H elimination from adsorbed CH4 to adsorbed CH3 on Si-terminated CoSi2(111) already carrying 5.4 CH3/nm², periodic surface cell of 1.12 square nanometres by harmonic transition-state theory on rev-vdW-DF2 (remark: this method missed its lab check on clean surfaces' barriers; the surface itself rearranges) -> log10 of the forward rate constant in s⁻¹ (200 °C) -3.1, log10 of the forward rate constant in s⁻¹ (300 °C) -0.8, log10 of the forward rate constant in s⁻¹ (400 °C) 0.8, log10 of the reaction probability per collision from the gas (300 °C, if the layer doesn't block it) -12.3
the reaction AlH(dmap)* → Al(dmap)* + H* on Al/Cu-terminated η2-CuAl(001) (axes b < c < a), dmap: 1-dimethylamino-2-propoxide by harmonic transition-state theory on rev-vdW-DF2 (remark: this method missed its lab check on barriers) -> log10 of the forward rate constant in s⁻¹ (200 °C) 6.4, log10 of the forward rate constant in s⁻¹ (300 °C) 7.6, log10 of the forward rate constant in s⁻¹ (400 °C) 8.4, log10 of the backward rate constant in s⁻¹ (300 °C, per site at unit coverages) 9.7
reaction MoH2Cp2* → MoHCp2* + H* on Mo(110) precovered with 10.3 CO per nm², periodic surface cell of 1.75 square nanometres by harmonic transition-state theory on r2SCAN+rVV10//rev-vdW-DF2 (remark: the same calculation in rev-vdW-DF2 missed its lab check on clean surfaces' barriers; an adsorbate's ring lies on the surface, and has nearly left its metal; an adsorbed state may be short-lived; may be too fast, as any rise to the separated fragments isn't counted) -> log10 of the forward rate constant in s⁻¹ (200 °C) 1.9, log10 of the forward rate constant in s⁻¹ (300 °C) 3.7, log10 of the forward rate constant in s⁻¹ (400 °C) 5.0
reaction Mo((CH3)3CN)2(NH2)* → Mo((CH3)3CN)(NH2)* + (CH3)3CN* on Mo/N-terminated β-Mo2N(001) by harmonic transition-state theory on RPBE//rev-vdW-DF2 (remark: the program warned about an electronic state; only an estimate, as no saddle converged) -> log10 of the forward rate constant in s⁻¹ (200 °C) 4.6, log10 of the forward rate constant in s⁻¹ (300 °C) 6.2, log10 of the forward rate constant in s⁻¹ (400 °C) 7.3, log10 of the backward rate constant in s⁻¹ (300 °C, per site at unit coverages) 4.6
the reaction Si3H8* + I* → SiH3SiH2SiH2* + HI* on Si-terminated TaSi2(10-12) precovered with 6.5 I per nm², 1.53 nm² cell by harmonic transition-state theory on r2SCAN+rVV10//rev-vdW-DF2 (remark: the same calculation in rev-vdW-DF2 missed its lab check on clean surfaces' barriers; the surface itself rearranges; an adsorbed state may be short-lived; it may split as it lands; the barrier may be too high, as the path starts above the reactants' lowest state; the layer rearranges into a higher form than its reference, and a lower one may exist; the search may have missed a lower arrangement of the layer; a lower path, on which other bonds change too, may exist) -> log10 of the forward rate constant in s⁻¹ (200 °C, per site at unit coverages) -12.5, log10 of the forward rate constant in s⁻¹ (300 °C, per site at unit coverages) -8.4, log10 of the forward rate constant in s⁻¹ (400 °C, per site at unit coverages) -5.5
reaction Al(iPr-amd)Cl2* → AlCl2* + iPr-amd* on Al/Cu-terminated θ-CuAl2(101), iPr-amd: N,N'-diisopropylacetamidinate by harmonic transition-state theory on r2SCAN+rVV10//rev-vdW-DF2 (remark: the same calculation in rev-vdW-DF2 missed its lab check on barriers) -> log10 of the forward rate constant in s⁻¹ (200 °C) 1.5, log10 of the forward rate constant in s⁻¹ (300 °C) 3.5, log10 of the forward rate constant in s⁻¹ (400 °C) 4.8, log10 of the backward rate constant in s⁻¹ (300 °C, per site at unit coverages) 4.2, log10 of the reaction probability per collision from the gas (300 °C) -4.8
CHCC* → CH* + C2* on the Sc/Si-terminated ScSi(010) surface (lattice parameters c < a < b) by harmonic transition-state theory on rev-vdW-DF2 (remark: this method missed its lab check on barriers) -> log10 of the forward rate constant in s⁻¹ (200 °C) -1.5, log10 of the forward rate constant in s⁻¹ (300 °C) 1.0, log10 of the forward rate constant in s⁻¹ (400 °C) 2.7, log10 of the backward rate constant in s⁻¹ (300 °C, per site at unit coverages) 3.1
reaction Ti(CH3)2Cp2* → Ti(CH3)Cp2* + CH3* on Si-terminated C54-TiSi2(111) precovered with 5.5 I per nm², periodic surface cell of 1.82 square nanometres by harmonic transition-state theory on optB88-vdW//rev-vdW-DF2 (remark: the same calculation in rev-vdW-DF2 missed its lab check on clean surfaces' barriers; the surface itself rearranges; no saddle, and the path may rise further; may be too fast, as any rise to the separated fragments isn't counted) -> log10 of the forward rate constant in s⁻¹ (200 °C) 9.5, log10 of the forward rate constant in s⁻¹ (300 °C) 9.9, log10 of the forward rate constant in s⁻¹ (400 °C) 10.2
decomposition of SiH3Cl* to SiH2Cl* + H* over silicon-terminated Mo3Si(110) with preadsorbed chlorine (8.9 atoms/nm²), periodic surface cell of 1.35 square nanometres by harmonic transition-state theory on optB88-vdW//rev-vdW-DF2 (remark: the same calculation in rev-vdW-DF2 missed its lab check on clean surfaces' barriers; the saddle has no imaginary mode on a rigid slab; the layer rearranges into a higher form than its reference, and a lower one may exist; DFT didn't follow the whole path) -> log10 of the forward rate constant in s⁻¹ (200 °C) -2.5, log10 of the forward rate constant in s⁻¹ (300 °C) -0.3, log10 of the forward rate constant in s⁻¹ (400 °C) 1.3, log10 of the backward rate constant in s⁻¹ (300 °C, per site at unit coverages) 9.6, log10 of the reaction probability per collision from the gas (300 °C, if the layer doesn't block it) -12.8
reaction hfac* → CHC(CF3)O* + CF3CO* on Rh(100), hfac: hexafluoroacetylacetonate by harmonic transition-state theory on RPBE//rev-vdW-DF2 -> log10 of the forward rate constant in s⁻¹ (200 °C) 6.8, log10 of the forward rate constant in s⁻¹ (300 °C) 8.0, log10 of the forward rate constant in s⁻¹ (400 °C) 8.7, log10 of the backward rate constant in s⁻¹ (300 °C, per site at unit coverages) 2.7
CH3OH(ads) → CH2OH(ads) + H(ads) on MeCp-covered Ir(211) (1.6 MeCp/nm²), periodic surface cell of 1.82 square nanometres by harmonic transition-state theory on rev-vdW-DF2 (remark: this method missed its lab check on clean surfaces' barriers) -> log10 of the forward rate constant in s⁻¹ (200 °C) 7.2, log10 of the forward rate constant in s⁻¹ (300 °C) 8.1, log10 of the forward rate constant in s⁻¹ (400 °C) 8.8, log10 of the backward rate constant in s⁻¹ (300 °C, per site at unit coverages) 1.9
reaction Ru(C6H6)(chd)* → Ru(cyclo[CCHCHCHCHCH])(chd)* + H* on Al/Ru-terminated RuAl(110), chd: 1,3-cyclohexadiene by harmonic transition-state theory on RPBE//rev-vdW-DF2 (remark: the reactant is unbound in this method, so this means little) -> log10 of the forward rate constant in s⁻¹ (200 °C) 9.5, log10 of the forward rate constant in s⁻¹ (300 °C) 10.0, log10 of the forward rate constant in s⁻¹ (400 °C) 10.3
dissociation of adsorbed SiCl3I into adsorbed SiCl3 and I on Mo/Si-terminated tetragonal MoSi2(110) by harmonic transition-state theory on optB88-vdW//rev-vdW-DF2 (remark: the same calculation in rev-vdW-DF2 missed its lab check on barriers) -> log10 of the forward rate constant in s⁻¹ (200 °C) 10.4, log10 of the forward rate constant in s⁻¹ (300 °C) 10.7, log10 of the forward rate constant in s⁻¹ (400 °C) 11.0, log10 of the backward rate constant in s⁻¹ (300 °C, per site at unit coverages) 6.9, log10 of the reaction probability per collision from the gas (300 °C) 0.0
reaction H2O* + O* → 2 OH* on Ni-terminated δ-Ni2Si(100) (axes b < a < c) precovered with 15.3 Si per nm², periodic surface cell of 1.05 square nanometres by harmonic transition-state theory on RPBE//rev-vdW-DF2 (remark: a lower minimum lies just before the saddle) -> log10 of the forward rate constant in s⁻¹ (200 °C, per site at unit coverages) 13.0, log10 of the forward rate constant in s⁻¹ (300 °C, per site at unit coverages) 13.1, log10 of the forward rate constant in s⁻¹ (400 °C, per site at unit coverages) 13.1
dissociation of adsorbed Ta(CH3OH)(CH3O)3(NH2) to adsorbed Ta(CH3O)3(NH2) and CH3OH on N-terminated ε-TaN(10-11) by harmonic transition-state theory on RPBE//rev-vdW-DF2 -> log10 of the forward rate constant in s⁻¹ (200 °C) 10.4, log10 of the forward rate constant in s⁻¹ (300 °C) 11.0, log10 of the forward rate constant in s⁻¹ (400 °C) 11.4, log10 of the backward rate constant in s⁻¹ (300 °C, per site at unit coverages) 1.1
the reaction H2O* → OH* + H* on Ru(10-15) precovered with 1.8 (Cp) per nm², 1.69 nm² cell by harmonic transition-state theory on RPBE//rev-vdW-DF2 -> log10 of the forward rate constant in s⁻¹ (200 °C) 6.7, log10 of the forward rate constant in s⁻¹ (300 °C) 7.7, log10 of the forward rate constant in s⁻¹ (400 °C) 8.4, log10 of the backward rate constant in s⁻¹ (300 °C, per site at unit coverages) -0.1